First-principles data

GGA-PBEsol predicts that ZnMg₅O₆ (P4̄m2) (remark: without LO-TO splitting) has a maximum zone-center phonon frequency (no LO-TO splitting) of 691 1/cm.
GGA-PBEsol predicts that W₂AgScO₈ (I4̄m2) (at 7.5 GPa) has a lowest Γ-point phonon frequency excluding acoustic modes (imaginary reported as negative) of -62.98 1/cm.
r²SCAN+D3(BJ) gives NiSe₂ (P3̄m1) (under biaxial strain of -2.4% in the (0001) plane) a computed energy band gap of 0.00 eV.
MACE-MPA-0 (machine-learned potential) gives CoB (Cmcm) (remark: without LO-TO splitting) a maximum zone-center phonon frequency (no LO-TO splitting) of 671 1/cm.
GGA-PBEsol predicts that Cu₃SbS₄ (P4̄3m) (+1.2% axial strain in the [111] direction) has a computed energy band gap of 0.00 eV. Experimentally, unstrained Cu3SbS4 (famatinite, I-42m) has a band gap of 0.74 eV (298 K).
r²SCAN predicts that Sn₂Al₃CuY₃ (P6̄2m) has a formation energy per atom of -0.63 eV/atom.
DFT-LDA gives VCu₂LiSeS₃ (Cm) a volume per atom of 20.1 Å³ per atom.
DFT-LDA predicts that 4H-SnS₂ (P6₃mc) ([0001], [11̄00] shear strain component = +3.6%) has a strain energy per atom of 1.153 meV per atom and a σ_shear of 0.447 GPa.
r²SCAN gives Y₃SbBi₂ (P3̄m1) a lowest Γ-point phonon frequency excluding acoustic modes (imaginary reported as negative) of 70.00 1/cm.
HSE gives Li₃Cs₂I₅ (C2/m) (at 8 GPa) a computed min. direct gap of 4.836 eV.
GGA-PBEsol predicts that FrICl₂ (R3̄m) has a low-frequency dielectric constant of 8.3.
GGA-PBEsol gives VCrIr3Ni3 (P-6m2) a D(E) averaged from about 0.2 eV below to about 0.2 eV above EF of 0.964 states/eV per atom, an electron spin polarization in an energy window around EF of 17.96 %, a shear modulus (VRH average) of 137.3 GPa, a Hill-averaged Young's modulus of 355.6 GPa, a second-order elastic constant C11 of 500.1 GPa and a second-order elastic constant C12 of 193.1 GPa.
WC gives PdLa₃Ba (Pm3̄m) (with the lattice vectors of BaSr₃Pd) a D(E) averaged from about 0.2 eV below to about 0.2 eV above EF of 2.338 states/eV per atom.
mBEEF predicts that GaHf₂Sb₃ (P4̄m2) has a D(E) averaged from about 0.2 eV below to about 0.2 eV above EF of 0.356 states/eV per atom.
DFT-LDA predicts that Rb₂TeBr₄I₂ (C2/m) (remark: doubtful: it includes the strain energy of another functional's geometry) has a formation energy per atom of -1.24 eV/atom.
r²SCAN gives Zn₂Mg₂Sr (I4/mmm) a lattice parameter a of 4.458 Å, a cell length c of 12.08 Å, a volumetric mass density of 3.692 g cm⁻³ and a mean nearest-neighbour distance of 2.827 Å.
r²SCAN gives Ta₃NaCs₂O₉ (P3̄m1) a volumetric mass density of 8.088 g cm⁻³, a mean nearest-neighbour distance of 2.190 Å, a lattice parameter a of 5.747 Å, a cell length c of 7.002 Å and a mean Cs-site bond distance (CN = 12) of 2.885 Å.
HSE06+D3 gives beta-GaS (P63/mmc) (+3.38% shear strain between [1-100] and [11-20]) a computed energy band gap of 2.39 eV. When unstrained GaS (P63/mmc) is measured, the band gap is 2.53 eV.
BEEF-vdW gives GeBi₄STe₆ (P3̄m1) a volume per atom of 34.4 Å³ per atom.
r²SCAN predicts that Al₃InP₂As₂ (P4̄m2) (+2% axial strain in the [110] direction) (remark: without LO-TO splitting) has a maximum zone-center phonon frequency (no LO-TO splitting) of 422 1/cm.
rVV10 gives PbAs₂Te₄ (R3̄m) (with the lattice vectors of GeAs₂Te₄) a lowest Γ-point phonon frequency excluding acoustic modes (imaginary reported as negative) of 42.61 1/cm.
HSE06+BSE predicts that C₂HgN₂S₂ (C2/m) has a binding energy of the first direct exciton of 1.160 eV.
r²SCAN gives Al₂InNAs₂ (P3m1) a lowest Γ-point phonon frequency excluding acoustic modes (imaginary reported as negative) of 59.07 1/cm.
HSE predicts that Co₄Ir (R3̄m) has a formation energy per atom of -0.14 eV/atom.
r²SCAN predicts that In2Al3As5 (I-4m2) has a volume per atom of 25.0 Å³ per atom.
rVV10 gives InSbSeTe2 (Cm) a lattice parameter a of 7.403 Å, a length of lattice vector b of 4.277 Å, a cell length c of 10.11 Å, a volumetric mass density of 6.106 g cm⁻³, a mean nearest-neighbour distance of 2.960 Å and an average distance from In to its 6 nearest neighbors of 2.980 Å.
GGA-PBEsol predicts that AlCoMnTa (F4̄3m) (remark: without LO-TO splitting) has a maximum zone-center phonon frequency (no LO-TO splitting) of 338 1/cm.
GGA-PBEsol predicts that BeAg2SnS4 (I-42m) (remark: doubtful: the gap is so narrow that the bands may be inverted) has an effective mass of electrons of 0.10 m0.
RS-DDH gives AlGa₅P₄As₂ (P3m1) a computed min. direct gap of 1.504 eV.
r²SCAN predicts that CuAgF₆ (P312) ([112̄0], [11̄00] shear strain component = +3.6%) (remark: without LO-TO splitting) has a maximum zone-center phonon frequency (no LO-TO splitting) of 491 1/cm.
PET-OMAD-S (machine-learned potential) gives VAgAl2 (P4/mmm) (remark: without LO-TO splitting) a maximum zone-center phonon frequency (no LO-TO splitting) of 330 1/cm.
r²SCAN gives Ni₂ZrP₂ (I4/mmm) (under biaxial strain of +0.5% in the (100) plane) a lowest Γ-point phonon frequency excluding acoustic modes (imaginary reported as negative) of 146.8 1/cm.